Sr-substituted polar orthorhombic Hf0.75Zr0.25O2 with Sr on 6.25% of cation sites and 3.12% of the O sites vacant to compensate it, fully relaxed, one Hf23Zr7Sr2O62 SQS, lowest unconstrained polarization switching pathway found for 32 f.u.
functional: r²SCAN
remark: not checked against measurements
switching barrier: 27.1 meV per formula unit

Ta_Si substitutional defect at the Σ5 (310)[001] symmetric tilt GB in CoSi2 (fluorite), one solute per 0.89 nm² of boundary area
functional: GGA-PBEsol
remark: not checked against measurements; the solute relaxes over 1 Å off that site
segregation energy from a substitutional site in bulk CoSi2 (negative if bound) (most stable site): -1.14 eV

cubic Al3 Ga1 P4 (space group P-43m, no. 215), Ta interstitial (Ta_i), alloy with an ordered atomic arrangement
functional: r2SCAN with HSE06 band edges
remark: a lower state may be missing; spin-orbit coupling matters here, and is left out; less sure for a partly filled d or f shell
transition level above valence band (+2/+1): 1.05 eV
transition level below conduction band (+2/+1): 1.25 eV
transition level above valence band (+1/0): 1.77 eV
transition level below conduction band (+1/0): 0.53 eV

the aqueous cleavage of the Si-N bond of Si(NH2)3-N(SiH3)2 (a cluster model of silicon nitride) by water (helped by acetic acid), 3 further explicit waters, etchant at 1 mol/L, associative path
functional: LC-ωPBE-D3(BJ)/SMD//B3LYP-D4
remark: this method missed its lab check; in ωB97M-V/SMD it lies below a neighboring minimum, so is no barrier from that side
Gibbs energy of the second transition state relative to the separated reactants (H transfer, 25 °C): -12.0 kJ/mol

α-cristobalite SiO2(101) with 4.9 single silanols per nm², reaction O-SiH(NMe2)(OH)* + H2O → O-SiH(OH)2* + HNMe2 (co-reactant's ligand exchange; following O-H* + SiH(NMe2)3 → O-SiH(NMe2)2* + HNMe2 and then O-SiH(NMe2)2* + H2O → O-SiH(NMe2)(OH)* + HNMe2; the grafted Si is bonded to one O of the surface), 1.63 nm² cell
functional: transition-state theory on RPBE//r2SCAN+rVV10
remark: r2SCAN+rVV10 missed its lab check on barriers; a higher saddle may lie on the way
log10 of the rate constant of crossing the barrier in s⁻¹ (from the adsorbed state, 300 °C): 4.5
log10 of the rate constant of crossing the barrier in s⁻¹ (from the adsorbed state, 400 °C): 5.6

ferroelectric orthorhombic HfO2, Mg-for-Hf substitution (MgHf), charge -1, spin 1/2, about C1 symmetry, nucleus: Mg with 6 O at 2.10 to 2.22 Å, part of the defect, 2.11 Å from the atom with the most spin
functional: r2SCAN on HSE06 geometries
remark: this charge is never the stable one; the electron may be partly the host's own; the isotropic part lacks core polarization
isotropic ²⁵Mg hyperfine coupling a: 2.58 MHz
axial ²⁵Mg hyperfine coupling b (A∥ = a + 2b): -0.19 MHz

Pca2₁ Hf0.5Zr0.5O2 with Sr on 6.25% and Nb on 12.5% of the cation sites, mechanically free, single Hf13Zr13Nb4Sr2O64 SQS, monodomain, long axis as 1, polarization as 3, sign of P taken from the fluorite reference
functional: GGA-PBEsol
remark: not checked against measurements
elastic constant C11: 313 GPa
elastic constant C22: 352 GPa
elastic constant C33: 365 GPa
elastic constant C23: 126 GPa
elastic constant C13: 105 GPa
elastic constant C12: 125 GPa

orthorhombic Ni1 Si1 (space group Pnma, no. 62), Mg randomly substituted for Si, 3.1 defects per 100 lattice sites, i.e. 6% of the Si sublattice
functional: GGA-PBEsol
root-mean-square displacement of the atoms from their lattice sites: 0.10 Å
largest principal strain against the perfect crystal at equal volume (in any cell, uncertain by up to 2 points): 1.0 %